crystal & space group & case & functional & valence band maximum below the vacuum level [eV] & experiment \\
\hline
Cu2S & - & (001) film, about 8 Å thick, with Au for the outermost Cu & DFT-r2SCAN & 4.71 & - \\
scheelite-type lead tungsten oxide (001) & I4$_1$/a & 11.9 Å slab & rev-vdW-DF2 & 7.30 & - \\
MgGeO$_3$ (magnesium metagermanate) & C2/m & (001) slab, 12.5 Å slab & DFT-PBEsol & 6.42 & - \\
BN & P-6m2 & sheet, 3 layers & HSE06@PBE & 6.59 & - \\
ZnTe (zinc telluride) & P6$_4$22 & (10$\bar{1}$0) slab, 9.9 Å slab & DFT-PBE & 4.82 & ZnTe (F-43m): ionisation energy = 5.79 eV \\
ordered InP$_{0.6}$Sb$_{0.4}$ (11$\bar{2}$0) & R3m & 6.5 Å slab & r²SCAN+D4 & 5.14 & - \\
2H-stannic sulfide & - & 2D slab, 2-layer stack & HSE06@PBE & 7.28 & SnS2 (P-3m1): ionisation energy = 6.44 eV (single crystal, 300 K, slight surface contamination, possible band bending, XPS) \\
ordered LiTa$_{0.5}$Nb$_{0.5}$O$_3$ (11$\bar{2}$0) & R$\bar{3}$ & 7.7 Å slab & DFT-PBE & 7.00 & - \\